First-principles data

Ba7H12Cl2 [P-6] was studied in DFT-r2SCAN, where its C11 equals 57.5 GPa, its C12 equals 19.1 GPa, its C13 equals 19.6 GPa, its C33 equals 64.9 GPa and its C44 equals 21.1 GPa.
C26H32N2 [P-1] was studied in r²SCAN+rVV10, where its C45 equals -0.8 GPa, its C46 equals -0.3 GPa and its C56 equals 0.2 GPa.
Cs2 Cu1 Nb1 Se4 [Fddd] was studied in r²SCAN+rVV10, where its C11 equals 68.1 GPa, its C12 equals 17.5 GPa, its C13 equals 8.7 GPa, its C22 equals 24.8 GPa, its C23 equals 11.5 GPa and its C33 equals 27.3 GPa.
Within DFT-r2SCAN, Al2 Pd1 Pt1 [P21] is found to have a C11 of 302 GPa, a C12 of 128 GPa, a C13 of 125 GPa, a C22 of 300 GPa, a C23 of 130 GPa and a C33 of 302 GPa.
Bi2 O10 Se1 Te2 [C2/c] was studied in DFT-r2SCAN, where its C44 equals 27.1 GPa, its C55 equals 28.3 GPa, its C66 equals 15.1 GPa, its C15 equals 2.2 GPa, its C25 equals -6.0 GPa and its C35 equals 5.9 GPa.
Pb1 Pd1 Sm1 [P-62m] was studied in DFT-r2SCAN, where its C11 equals 140 GPa, its C12 equals 56.0 GPa, its C13 equals 78.6 GPa, its C33 equals 104 GPa and its C44 equals 45.6 GPa.
Al1 La3 Ni3 [Cmcm] was studied in DFT-r2SCAN, where its C11 equals 85.2 GPa, its C12 equals 73.4 GPa, its C13 equals 60.3 GPa, its C22 equals 71.0 GPa, its C23 equals 51.1 GPa and its C33 equals 81.4 GPa.
Ba1 Ca1 La2 Se4 [P2/m] was studied in r²SCAN+rVV10, where its C44 equals 48.7 GPa, its C55 equals 49.2 GPa, its C66 equals 35.5 GPa, its C15 equals -21.1 GPa, its C25 equals 21.4 GPa and its C35 equals 0.9 GPa.